r²SCAN predicts that ZnIn7 in Fm-3m has an ε″ (interband, 3 eV) of 3.6 and an ε″ (interband, 5 eV) of 0.78. r²SCAN predicts that Sc2CoAu in P4/mmm, No. 123 has an ε″ (interband, 3 eV) of 10 and an ε″ (interband, 5 eV) of 7.8. r²SCAN gives Ag3Al7 in P-1, No. 2 an ε″ (interband, 0.5 eV) of 123, an ε″ (interband, 0.75 eV) of 75, an ε″ (interband, 1 eV) of 52, an ε″ (interband, 1.25 eV) of 41, an ε″ (interband, 1.5 eV) of 36 and an ε″ (interband, 2 eV) of 24. r²SCAN predicts that Y4MgAg5 in P4/mmm, No. 123 has an ε″ (interband, 3 eV) of 6.1 and an ε″ (interband, 5 eV) of 4.7. r²SCAN predicts that La12AgAl3 in P4/mmm, No. 123 has an ε″ (interband, 0.5 eV) of 73, an ε″ (interband, 0.75 eV) of 52, an ε″ (interband, 1 eV) of 49, an ε″ (interband, 1.25 eV) of 41, an ε″ (interband, 1.5 eV) of 34 and an ε″ (interband, 2 eV) of 27. r²SCAN gives Ba3Al2Ge3 in Cmcm, No. 63 an ε″ (interband, 0.5 eV) of 16, an ε″ (interband, 0.75 eV) of 10, an ε″ (interband, 1 eV) of 11, an ε″ (interband, 1.25 eV) of 15, an ε″ (interband, 1.5 eV) of 17 and an ε″ (interband, 2 eV) of 19. r²SCAN gives Ti2MoSi2 in P4/mbm, No. 127 an ε″ (interband, 3 eV) of 18 and an ε″ (interband, 5 eV) of 10. r²SCAN gives Ag3ZrF8 in Pm-3m, No. 221 an ε″ (interband, 0.5 eV) of 2.5, an ε″ (interband, 0.75 eV) of 0.58, an ε″ (interband, 1 eV) of 0.03, an ε″ (interband, 1.25 eV) of 0.13, an ε″ (interband, 1.5 eV) of 0.05 and an ε″ (interband, 2 eV) of 0.00. r²SCAN gives Y5AuGa2 in I4/mcm, No. 140 an ε″ (interband, 0.5 eV) of 72, an ε″ (interband, 0.75 eV) of 45, an ε″ (interband, 1 eV) of 36, an ε″ (interband, 1.25 eV) of 28, an ε″ (interband, 1.5 eV) of 26 and an ε″ (interband, 2 eV) of 12. r²SCAN gives Ca2PdZn in P21/m, No. 11 an ε″ (interband, 3 eV) of 4.6 and an ε″ (interband, 5 eV) of 3.2. r²SCAN predicts that Y3Ag2Al3 in Cmcm, No. 63 has an ε″ (interband, 3 eV) of 8.6 and an ε″ (interband, 5 eV) of 8.4. r²SCAN predicts that SrAuAl in P-6m2 has an ε″ (interband, 3 eV) of 2.3 and an ε″ (interband, 5 eV) of 5.2. r²SCAN gives HfZr2P in Cmcm, No. 63 an ε″ (interband, 0.5 eV) of 29, an ε″ (interband, 0.75 eV) of 25, an ε″ (interband, 1 eV) of 25, an ε″ (interband, 1.25 eV) of 27, an ε″ (interband, 1.5 eV) of 30 and an ε″ (interband, 2 eV) of 24. r²SCAN gives La3In3AlGe2 in P-62m, No. 189 an ε″ (interband, 3 eV) of 17 and an ε″ (interband, 5 eV) of 5.7. r2SCAN+rVV10 predicts that K8PbTe6 in I-42m, No. 121 has an ε″ (interband, 3 eV) of 4.7 and an ε″ (interband, 5 eV) of 7.5. r²SCAN predicts that Ba2Pd in Pnnm, No. 58 has an ε″ (interband, 3 eV) of 6.0 and an ε″ (interband, 5 eV) of 2.1. r²SCAN gives Ta3PdAu in I4mm, No. 107 an ε″ (interband, 3 eV) of 20 and an ε″ (interband, 5 eV) of 12. r²SCAN predicts that Na2Pt3Ga in R-3m, No. 166 has an ε″ (interband, 0.5 eV) of 30, an ε″ (interband, 0.75 eV) of 27, an ε″ (interband, 1 eV) of 21, an ε″ (interband, 1.25 eV) of 23, an ε″ (interband, 1.5 eV) of 27 and an ε″ (interband, 2 eV) of 15. r²SCAN predicts that MgPd2Sb in P4/mmm has an ε″ (interband, 3 eV) of 12 and an ε″ (interband, 5 eV) of 6.9. r²SCAN predicts that Ti2V2Ga3 in Cmmm has an ε″ (interband, 0.5 eV) of 67, an ε″ (interband, 0.75 eV) of 39, an ε″ (interband, 1 eV) of 32, an ε″ (interband, 1.25 eV) of 28, an ε″ (interband, 1.5 eV) of 27 and an ε″ (interband, 2 eV) of 24. r²SCAN gives HfTiIr in Imma, No. 74 an ε″ (interband, 0.5 eV) of 26, an ε″ (interband, 0.75 eV) of 35, an ε″ (interband, 1 eV) of 47, an ε″ (interband, 1.25 eV) of 39, an ε″ (interband, 1.5 eV) of 29 and an ε″ (interband, 2 eV) of 25. r²SCAN gives LuNi2Be3 in P6/mmm, No. 191 an ε″ (interband, 0.5 eV) of 106, an ε″ (interband, 0.75 eV) of 37, an ε″ (interband, 1 eV) of 36, an ε″ (interband, 1.25 eV) of 19, an ε″ (interband, 1.5 eV) of 11 and an ε″ (interband, 2 eV) of 11. r²SCAN gives BaGa3Al4 in P4/mmm, No. 123 an ε″ (interband, 3 eV) of 21 and an ε″ (interband, 5 eV) of 4.5. r²SCAN predicts that AcAsO in Cmcm, No. 63 has an ε″ (interband, 3 eV) of 3.5 and an ε″ (interband, 5 eV) of 8.0. r²SCAN predicts that Y12Cu6In in Im-3, No. 204 has an ε″ (interband, 0.5 eV) of 65, an ε″ (interband, 0.75 eV) of 49, an ε″ (interband, 1 eV) of 40, an ε″ (interband, 1.25 eV) of 35, an ε″ (interband, 1.5 eV) of 22 and an ε″ (interband, 2 eV) of 16. r²SCAN gives MgCu5 in R32, No. 155 an ε″ (interband, 3 eV) of 6.5 and an ε″ (interband, 5 eV) of 6.0. r²SCAN predicts that ScCo2Al in Pmma, No. 51 has an ε″ (interband, 0.5 eV) of 76, an ε″ (interband, 0.75 eV) of 59, an ε″ (interband, 1 eV) of 41, an ε″ (interband, 1.25 eV) of 29, an ε″ (interband, 1.5 eV) of 26 and an ε″ (interband, 2 eV) of 23. r²SCAN gives YPt4Zn8 in I4/mmm an ε″ (interband, 0.5 eV) of 106, an ε″ (interband, 0.75 eV) of 62, an ε″ (interband, 1 eV) of 37, an ε″ (interband, 1.25 eV) of 22, an ε″ (interband, 1.5 eV) of 13 and an ε″ (interband, 2 eV) of 8.3. r²SCAN predicts that Ca2Pt3CuSb4 in P-4m2 has an ε″ (interband, 3 eV) of 12 and an ε″ (interband, 5 eV) of 7.8. r²SCAN predicts that LaRu2SiC in Cmcm has an ε″ (interband, 3 eV) of 17 and an ε″ (interband, 5 eV) of 8.1. r²SCAN predicts that Sc5Ni2Ir in I4/mcm, No. 140 has an ε″ (interband, 3 eV) of 16 and an ε″ (interband, 5 eV) of 7.0. r²SCAN gives Ti3CrIr2 in Cmmm, No. 65 an ε″ (interband, 3 eV) of 19 and an ε″ (interband, 5 eV) of 14.